Simulation summary

1. perovskite cell of 4 SrTiO3 units with co-substitution of 1 Sr by La and 1 Ti by Al, lowest arrangement found, (001) film clamped to the lattice of SrRuO3, space group P1, pseudocubic axes a ≤ b: PBEsol on r²SCAN+rVV10 geometries (remark: not checked against measurements; for one orientation of the dopants) mean Ti Born charge Z* parallel to a 6.47 e, mean titanium dynamical effective charge along the b axis 6.32 e, mean Ti Born charge Z* parallel to the c axis 6.59 e, mean Al Born charge Z* parallel to a 3.90 e, mean aluminum dynamical effective charge along the b axis 3.93 e, mean Al Born charge Z* parallel to the c axis 3.99 e
2. wz-Al0.75Sc0.25N with Zr and compensating vacancies on 12.5% and 4.17% of the cation lattice sites, respectively, σ = 0, Al28Sc12Zr6N48 SQS (one configuration), homogeneous P reversal, wurtzite → h-BN-like → inverted wurtzite: r2SCAN (remark: the same calculation in r2SCAN+rVV10 missed its lab check; real films switch at far lower fields) intrinsic coercive field from the maximum slope of the switching path, forward 10.9 MV/cm, Ec (intrinsic, max. path slope, backward) 10.1 MV/cm
3. amorphous In-Zn oxide (In:Zn = 1:3), O atom (bonded to 1 In and 3 Zn; to 1 In and 4 Zn without the defect; 3.22 Å from the defect) at an O vacancy (charge 0; the missing O was bonded to 2 In and 2 Zn; nearest metals In at 1.4 Å, Zn at 2.1 Å, In at 2.7 Å, Zn at 3.2 Å and Zn at 3.3 Å): r2SCAN (remark: not checked against measurements; a learned potential made the glass; includes a lasting rearrangement of the glass; with the core hole its sign may differ) O 1s binding energy shift in the initial-state approximation, relative to the O mean in the pristine film 0.05 eV, ΔEB(O 1s, initial state) with respect to the same site in the defect-free cell -0.07 eV
4. unimolecular dissociation pathway PO(OH)2⁻ → OH⁻ + PO(OH) in vacuum: ωB97M-V//ωB97X-D3(BJ) (remark: not checked against measurements) fragmentation energy at 0 K 3.01 eV
5. amorphous InGaZnO4 quenched at 270 K/ps, O atom (bonded to 2 In, 1 Ga and 1 Zn; 3.25 Å from the defect) at an O vacancy (charge 0; the missing O was bonded to 1 In, 2 Ga and 1 Zn; nearest metals In at 1.2 Å, Ga at 1.7 Å, Ga at 2.3 Å, Zn at 2.6 Å and In at 3.6 Å): r2SCAN (remark: such values missed their lab check; a learned potential made the glass) ¹⁷O C_Q 2.15 MHz, asymmetry parameter of the nuclear quadrupole interaction 0.70
6. N_O defect in a-In-Ga-Zn-O with a cation ratio of In:Ga:Zn = 1:1:2, O position, pre-defect bond distances (Å): 1.98 (Zn), 2.11 (In), 2.13 (Zn), 2.21 (In), EC − EF = 0, ref. ½N2 and ½O2: HSE06 (remark: a learned potential made the glass; not checked against measurements, and a related check on crystals missed; one site in one model) ΔEf (charge +1) 5.42 eV, ΔEf (charge -1) 3.69 eV
7. aqueous oxidation of the Si-Si bond of SiH(OH)-SiH2 in the ring SiH(OH)(SiH2)4 (a cluster model of amorphous silicon) by HO2⁻, explicit solvation by 3 extra waters, 1 molar etchant, oxidation in more than one elementary step: LC-ωPBE-D3(BJ)/SMD//B3LYP-D4 (remark: this method missed its lab check) Gibbs free energy of the reactant complex relative to the separated reactants at 25 °C -12.8 kJ mol⁻¹, first transition-state free energy referenced to the reactants at infinite separation (silicon–oxygen bond formation, 25 °C) 19.7 kJ mol⁻¹, Gibbs free energy of the intermediate (adduct) relative to the separated reactants at 25 °C -2.2 kJ mol⁻¹, Gibbs free energy of TS2 (Si–O formation, Si–Si and O–O cleavage, H transfer) relative to the separated reactants at 25 °C 27.8 kJ mol⁻¹, Gibbs energy ΔG of the post-reactive complex relative to the reactants at infinite separation (25 °C) -527.7 kJ mol⁻¹
8. a single Cu adatom on bare TiN(111), ending in Ti: transition-state theory on RPBE with rev-vdW-DF2's prefactor (remark: the same calculation in r2SCAN+rVV10 missed its lab check on barriers; the program warned about an electronic state; the slab's magnetism may be an artefact; only a scale, as the barrier is under 3 kT) hopping rate per path in the easiest direction at 250 °C 1.9e+11 s⁻¹, hopping rate per path in the easiest direction at 400 °C 3.1e+11 s⁻¹
9. ruthenium film growth reaction Ru(CO)5(g) + 5 N2O(g) → Ru(s) + 5 CO2(g) + 5 N2(g): ωB97M(2) with measured sublimation enthalpies (remark: the same calculation in ωB97M-V missed its lab check) reaction enthalpy at 298 K -16.65 eV
10. fluorinated α-Al2O3(0001) with 15.3 F/nm², ligand transfer F* + Si(CH3)3(NMe2) → NMe2* + SiF(CH3)3, which hands NMe2 to a top Al atom (originally bonded to 3 O and 3 F), lateral cell area of 1.37 nm²: r²SCAN+rVV10 (remark: this method missed its lab check on barriers; a higher saddle may lie on the way; a surface atom is also pulled from its site; the product has a lower form) Ea,overall (largest rise from any state to a later one, incl. desorption) 2.93 eV
11. a-Si3N4 with 4.3 NH2/nm² and 4.3 NH/nm², reaction ZrCp(NMe2)3 → ZrC11H23N3* (in which the surface's N-Si bond parts; ZrCp(NMe2)3 = (cyclopentadienyl)tris(dimethylamido)zirconium), lateral cell area: 1.16 nm²: ωB97M-V//r²SCAN+rVV10 (remark: r2SCAN+rVV10 missed its lab check on barriers; its edge-sharing tetrahedra may be unusually reactive; one patch of a glass that a learned potential made; the slab has a lower form) transition-state energy relative to the adsorbed state 1.60 eV, apparent activation energy relative to the separated reactants 0.39 eV
12. thermally driven atomic layer deposition of TiSi2 on TiSi2(111) (C54 phase, Si termination) with the [Ti(N(CH3)2)4] half-cycle followed by the Si3H8 half-cycle, doses: 10 Pa for 2 s then 100 Pa for 10 s, with 5 s purges: a mean-field microkinetic model on RPBE//rev-vdW-DF2 (worse than guessing on published processes) (remark: this model missed its lab check; growth from the precursor alone may be false; the model has no sink for the precursor's carbon, so any that stays limits growth; saturation is unsure, as dense layers rebuild the surface; no growth of TiSi2; that may be false, as this functional puts deposition too far uphill) net Si growth per cycle at 100 °C 0.00 atoms/nm², net Ti growth per cycle at 100 °C 0.00 atoms/nm², net Si growth per cycle at 200 °C 0.00 atoms/nm², net Ti growth per cycle at 200 °C 0.00 atoms/nm², net Si growth per cycle at 300 °C 0.00 atoms/nm², net Ti growth per cycle at 300 °C 0.00 atoms/nm²
13. the gas-phase dissociative electron attachment e⁻ + Hf(NHMe)4 → Hf(NHMe)3 + NHMe⁻: B2GP-PLYP-D3(BJ)//ωB97X-D3(BJ) (remark: not checked against measurements) reaction threshold energy from thermochemistry at 0 K 3.96 eV
14. zircon-type HfSiO4, oxygen–silicon divacancy (VO–VSi), charge -3, spin 1/2, about Cs symmetry, nucleus: O with 2 Hf at 1.92 to 1.98 Å, 4.51 Å from the atom with the most spin: HSE06 isotropic hyperfine interaction with the oxygen-17 nucleus -5.08 MHz, anisotropic ¹⁷O hyperfine coupling constant b (A∥ = a + 2b) -2.74 MHz, CQ(¹⁷O) 1.61 MHz, nuclear quadrupole coupling asymmetry η 0.13, atomic spin population (Voronoi partitioning) 0.037 electrons, net s-electron spin within the atom's projector augmented-wave sphere 0.001 electrons
15. polar orthorhombic (Pca21) ZrO2 with Pb on 9.38% of the cation sites and compensating vacancies on 4.69% of the O sites, 0 GPa, Zr29Pb3O61 quasirandom supercell, single configuration: r²SCAN+rVV10 Q_Bader(Pb), mean 1.36 e, Q_Bader(Zr), mean 2.68 e, Q_Bader(O), mean -1.34 e
16. wurtzite-type AlN with magnesium substituted on 25% and vanadium on 12.5% of the cation sites, zero stress, one Al30Mg12V6N48 special quasirandom structure (SQS), single-domain: LDA (remark: not checked against measurements; the gap is narrow, which makes responses unsure) e33 1.97 C/m2, e31 -0.62 C/m2, e15 -0.25 C/m2, clamped-film piezoelectric coefficient e31,f -1.62 C/m2
17. gas-phase reaction e + GeCl2(NH2) → GeCl(NH2) + Cl⁺ + 2e: PBE0-D3(BJ)//ωB97X-D3(BJ) (remark: not checked against measurements) reaction threshold energy from thermochemistry at 0 K 15.02 eV
18. SiH3OC(CH3)(CHC(CH3)(O))* → SiH2OC(CH3)(CHC(CH3)(O))* + H* on Ir(111): optB88-vdW//rev-vdW-DF2 (remark: the same calculation in rev-vdW-DF2 missed its lab check; a lower, chelated state may have been missed; the barrier may be far too high, as the path may not begin at the reactant's lowest pose; it probably has a faster way to split; no saddle was found on the path; further bonds break past the saddle) top of the proposed energy profile, referenced to the adsorbed reactant 0.56 eV
19. reaction cyclo[CCCHCHCH]* → CCHCHCHC* on Sc/Si-terminated ScSi(010) (axes c < a < b): rev-vdW-DF2 (remark: not checked against measurements) surface reaction energy ΔE, each adsorbate in its own cell 0.48 eV
20. diamond cubic Si, Y at an interstitial site (Y(i)), net charge 0, spin state S = 3/2, defect symmetry ~Td: r²SCAN on HSE06 geometries (remark: the ground state is unsure; probably depends on the cell's size) total silicon spin population 2.60 electrons, total yttrium spin population 0.40 electrons
21. wz-AlN with a cation-site In concentration of 4.17%, zero stress, one Al46In2N48 special quasirandom structure (SQS), single-domain: PBEsol (remark: not checked against measurements) e33 1.53 C/m2, e31 -0.63 C/m2, e15 -0.35 C/m2, clamped-film piezoelectric coefficient e31,f -1.10 C/m2
22. YCu4Al8 (I4/mmm), r2SCAN structure: r²SCAN + SOC + Boltzmann transport with a constant mean free path (remark: the same calculation in r2SCAN missed its lab check; a component's sign depends on the scattering that is assumed) 295 K ordinary Hall coeff. (low field, B along a, − for electrons, + for holes) 1.50 ×10⁻¹⁰ m³/C, normal Hall coefficient at 295 K in a weak magnetic field parallel to c (negative for n-type conduction) -2.25 ×10⁻¹⁰ m³/C, ordinary Hall effect (OHE) coefficient averaged over orientations at 295 K (weak field, negative for electrons) 0.246 ×10⁻¹⁰ m³/C
23. GaAs (F-43m), ordered Sb-for-As substitution (1 per 4 As sites), P-43m Ga4As3Sb cell, zero net charge, (111)[11-2] shear deformation with all other strains free to relax: r2SCAN d(Ga–As) of the most stretched bond at shear strain γ = 0% 2.481 Å, d(Ga–As) of the most stretched bond at shear strain γ = 1.4% 2.485 Å, d(Ga–As) of the most stretched bond at shear strain γ = 3.5% 2.490 Å, d(Ga–As) of the most stretched bond at shear strain γ = 7% 2.500 Å, d(Ga–As) of the most stretched bond at shear strain γ = 10.5% 2.509 Å, d(Ga–As) of the most stretched bond at shear strain γ = 14% 2.518 Å
24. α-quartz SiO2, Hf substituting for Si paired with an O vacancy (HfSi–VO), charge -1, spin 1/2, about C1 symmetry, nucleus: Si with 4 O at 1.58 to 1.63 Å, 3.23 Å from the atom with the most spin: PBEsol on HSE06 geometries (remark: a lower, rearranged state exists) atomic spin population (Voronoi partitioning) 0.011 electrons
25. a-In-Zn-O (cation ratio In:Zn = 5:1), In atom (neighbours O at 2.08, 2.11, 2.12, 2.22 and 2.24 Å; nearest metal In at 3.27 Å; 4.89 Å from the defect) at an O vacancy (charge +1; the missing O was bonded to 3 In and 1 Zn; nearest metals In at 1.7 Å, Zn at 2.4 Å, In at 2.7 Å, In at 2.9 Å and In at 2.9 Å): r2SCAN (remark: a learned potential made the glass; it may ionize in a larger cell; this form is never the stable one in HSE06) s-channel spin population in the atom's projector augmented-wave sphere 0.007 electrons, p-orbital spin population in the atom's PAW sphere 0.003 electrons, d contribution to the atomic spin moment inside the PAW sphere 0.000 electrons
26. ordered Hf0.5Zr0.5O2 (Pc), Al(i) diffusion, an ordered alloy, path: the lowest for long-range travel along one line, charge +3: r2SCAN (remark: a rival form or path lies close; not checked against measurements) energy barrier to migration with the cell volume changed hydrostatically by -1.5% 2.315 eV, energy barrier to migration with the cell volume changed hydrostatically by +1.5% 2.440 eV, diffusion barrier at -2% equibiaxial strain in the (001) plane 2.168 eV, diffusion barrier at +2% equibiaxial strain in the (001) plane 2.647 eV, migration energy at -1% strain under uniaxial stress along [100] 2.339 eV, migration energy at +1% strain under uniaxial stress along [100] 2.432 eV
27. beta-Ga2O3 (C2/m), Ca substituting for Ga (CaGa), q = -1 defects on Ga(oct) sites at 1E20/cm³, excl. free-carrier scattering, directional avg.: HSE06 (partly with r²SCAN force constants) + T-matrix and Boltzmann transport (remark: the same calculation in r2SCAN missed its lab check on dopants that give free carriers) LTC at 300 K with the defect modelled solely by its mass difference ΔM 16.0 W m-1 K-1
28. atomic O adsorbed on chlorinated monoclinic HfO2(-111), with 2.3 terminal Cl and 6.9 bridging Cl per nm², coverage 0.76 per nm²: r²SCAN+rVV10 (remark: a bond of the surface opens) energy cost of deforming the surface to its adsorbed geometry 5.47 eV, interaction term of the adsorption energy, with adsorbate and surface in their deformed geometries -9.86 eV, nonlocal correlation contribution to the adsorption energy (dispersion) -0.01 eV, ΔZPE_ads 0.09 eV, highest adsorbate harmonic frequency 675 cm-1
29. B- and P-doped silica glass with B:P:Si = 3:2:14 (simulated as Si28B6P4O75), reaction B-O + H2 → B-H + H-O of one molecule with one B-O bond, B–O scission at a site chosen as representative, 1.35 Å bond, target B bound to 3 O, leaving-group O shared by 1 B and 1 Si with a bridging angle of 149°: r²SCAN on r²SCAN+rVV10 geometries (remark: not checked against measurements; the glass is a bond-switching model) energy of the molecular precursor state relative to the gas-phase molecule plus the empty glass -0.01 eV
30. hcp Co (P63/mmc), Zr on Co's site: PBEsol (remark: the same calculation in RPBE missed its lab check) lowest principal value of the force dipole tensor (positive when it dilates the crystal) 12.9 eV, second-largest principal component of the elastic dipole tensor (positive if the defect expands the lattice) 12.9 eV, largest eigenvalue of the defect force-dipole tensor (positive when the defect expands the lattice) 14.5 eV
31. CH3CHCHCH2* → CH2CHCHCH2* + H* on Mo(110): r²SCAN+rVV10//rev-vdW-DF2 (remark: the same calculation in rev-vdW-DF2 missed its lab check) forward activation barrier from the adsorbed reactant 0.33 eV
32. amorphous In-Ga-Zn-O (In:Ga:Zn = 2:1:1), O atom (bonded to 3 In and 1 Zn; 3.62 Å from the defect) at an O vacancy (charge +2; the missing O was bonded to 1 In, 1 Ga and 1 Zn; nearest metals Ga at 2.1 Å, Zn at 2.1 Å, In at 2.3 Å, In at 3.7 Å and In at 3.8 Å): r2SCAN (remark: not checked against measurements; a learned potential made the glass; without the cell's charged background, about 0.2 eV higher per unit of positive charge; with the core hole its sign may differ) O 1s binding energy shift in the initial-state approximation, relative to the O mean in the pristine film 0.64 eV, ΔEB(O 1s, initial state) with respect to the same site in the defect-free cell 0.12 eV